DFT results

ordered Hf0.5Zr0.5O2 in Pc, V_Hf, polar orthorhombic phase, Hf and Zr in alternate (001) planes, charge -1, spin 1/2, about C1 symmetry, nucleus: Zr with 7 O at 1.98 to 2.29 Å, 4.63 Å from the atom with the most spin by DD-PBE0 on HSE06 geometries (remark: the state is in doubt; the isotropic part is numerically unsure by about 3 MHz; the isotropic part lacks core polarization) -> isotropic ⁹¹Zr hyperfine coupling a 0.04 MHz